First-principles data

formula, system, theory, remark, "log10 of the first-order rate constant for reaction of the adsorbed species, in s⁻¹, at 250 °C"
a-SiO2 with an OH site density of 4.1 sites/nm², "reaction O-H* + RuO4 → O-RuO3(OH)* at a full inhibitor layer of 1,2,4-triazole (bound by triazole + OH* → C2H2N3* + H2O; 3.4 per nm²), surface cell area 1.45 nm², p = 10 Pa", transition-state theory on HSE06-D3(BJ)//r²SCAN+rVV10, not checked against measurements; an unconfirmed saddle; its electronic state is in doubt; one patch of a glass that a learned potential made; the slab has a lower form; with estimated vibrations, -7.3